First-principles data

Within HSE, Y5Ge2O12 (space group C2/m, #12) is found to have a computed electronic band gap of 0.00 eV.

Within rSCAN, MoRh3Al2 (space group P4/mmm, #123) is found to have a computed electronic band gap of 0.00 eV.

Within HSE12s+SOC, CsK2Na2H5 (space group C2/m, #12) is found to have a computed electronic band gap of 3.52 eV.

Ba2In2AgAuSe2Te4 (space group Amm2, #38) was studied in optB88-vdW, where its computed electronic band gap equals 0.00 eV.

Within MVS, CaMn2P2 (space group P-3m1, #164) is found to have a computed electronic band gap of 0.00 eV.

SrCaAuP (space group F-43m) was studied in GW (G0W0 from HSE06), where its computed electronic band gap equals 0.97 eV.

HgZnTe2 (space group P3m1, #156) was studied in HSE, where its computed electronic band gap equals 0.69 eV.

HfPtSi (space group Imm2, #44) was studied in HSE, where its computed electronic band gap equals 0.00 eV.

Within N12-SX, CsCdGaCl6 (space group P312, #149) (on the lattice of CsPbGaCl6) is found to have a computed electronic band gap of 4.46 eV.

Ca3As2P (space group P-62m, #189) was studied in HSE, where its computed electronic band gap equals 0.50 eV.

Ga3NP2 (space group Imm2, #44) was studied in HLE17, where its computed electronic band gap equals 0.77 eV.

wurtzite cadmium(II) selenide (space group P63mc, #186) was studied in r²SCAN+D4, where its computed electronic band gap equals 1.13 eV. As measured, it has a band gap of 1.7 eV (300 K).